Task: estimate the r2SCAN meta-GGA result for a neutral La vacancy defect (site 1 of 2) in LaPtAs (space group P63/mmc) (supercell size: 36 atoms, reference: pure elements).
Answer: E_form 4.91 eV

Task: estimate the MACE-MPA-0 (machine-learned potential) result for a neutral Ru vacancy defect in PrRu2Ge2 (space group I4/mmm) (supercell size: 25 atoms, reference: pure elements).
Answer: E_form 1.32 eV